Compound & Space group & Case & experiment & Method & Remark & me* [mₑ] \\
\hline
HfGeO4 & P-4m2 & - & - & DFT (PBEsol) & - & 0.24 \\
spinel Na₂MoO₄ & - & +1% uniaxial strain along [001] & - & rev-vdW-DF2 & doubtful & 4.46 \\
MgBeS₄ & P2₁/c & - & - & DFT (PBE) & doubtful & 0.69 \\
SiCO₄ & C222₁ & -3.6% uniaxial strain along [001] & - & DFT (PBEsol) & - & 0.57 \\
In₂GaAlO₆ & Cm & +6.75% shear strain between [100] and [010] & - & DFT (PBEsol) & - & 0.21 \\
MgZn₅Se₆ & R3 & - & - & DFT (PBEsol) & - & 0.11 \\
Ge₃Si₃N₈ & Pm & +1.5% biaxial strain in the (001) plane, other dimensions held & - & DFT (r2SCAN) & - & 0.35 \\
Ga₂AlPAs₂ & Cm & -1% biaxial strain in the (001) plane & - & DFT (PBEsol) & - & 0.35 \\
Ba₂TiSnO₆ & P4/mmm & +2.4% uniaxial strain along [001], other dimensions held & - & SCAN & - & 0.39 \\
YSc2Ga2N5 & R3m & - & - & DFT (LDA) & - & 0.42 \\
Au2MgSiS4 & I-42m & at 4 GPa & - & DFT (r2SCAN) & - & 0.19 \\
Sn₃SiO₈ & R-3 & - & - & mBJ & - & 0.25 \\
Cu₂InGaS₄ & I-4 & -1.5% biaxial strain in the (001) plane & - & PBEsol+D3(BJ)+SOC & doubtful: the gap is so narrow that the bands may be inverted & 0.06 \\
W₃MoSe₈ & Pmm2 & -1.5% biaxial strain in the (010) plane & - & optB88-vdW & doubtful & 0.76 \\
SrCaO2 & R-3m & +2.4% uniaxial strain along [0001], other dimensions held & - & DFT (PBEsol) & - & 0.55 \\
BaSrTi₂O₆ & Pmm2 & +0.8% uniaxial strain along [001] & - & SCAN & - & 0.71 \\
Na₂La₂Ti₃O₁₀ & I4/mmm & - & - & DFT (PBEsol) & - & 0.58 \\
ScIn₂GaN₄ & P3m1 & -1.2% biaxial strain in the (0001) plane & - & WC & - & 0.14 \\
AsGaY₂N₄ & Pm & - & - & DFT (LDA) & - & 2.62 \\
ScCu₂InO₄ & P-3m1 & - & - & DFT (PBEsol) & - & 0.49 \\
MgZn3S4 & Pmm2 & +3% biaxial strain in the (001) plane & - & DFT (PBE) & - & 0.19 \\
Ga₃P₂As & Cm & - & - & DFT (r2SCAN) & - & 0.18 \\
baddeleyite-type TaNO & - & -3.6% uniaxial strain along [001], other dimensions held & - & DFT (r2SCAN) & - & 0.89 \\
TiSiC2 & P3m1 & at 12 GPa & - & DFT (PBEsol) & - & 0.87 \\
AuBr & P42/ncm & - & - & r2SCAN+rVV10 & - & 0.71 \\
Sc3Ga3AlN7 & Cm & - & - & DFT (r2SCAN) & - & 0.47 \\
Y2GaInN4 & R3m & - & - & DFT (PBE) & - & 0.32 \\
θ-Al₂O₃ & C2/m & +4.5% uniaxial strain along [010], other dimensions held & - & DFT (PBEsol) & - & 0.34 \\
TlCl & Cmcm & +0.5% biaxial strain in the (100) plane & unstrained TlCl (phase not stated): electron mass 0.551 m_e (polaron mass, at 5 K or lower, cyclotron resonance) & DFT (PBEsol) & doubtful & 0.29 \\
NaBiO2 & R-3m & - & - & DFT (PBE) & - & 0.34 \\
Ge3Si5 & Cm & +3% uniaxial strain along [100], other dimensions held & - & DFT (PBEsol) & doubtful: the gap is so narrow that the bands may be inverted & 0.25 \\
brannerite-type CdV₂O₆ & C2/m & +1% biaxial strain in the (010) plane & - & AM05 & - & 1.68 \\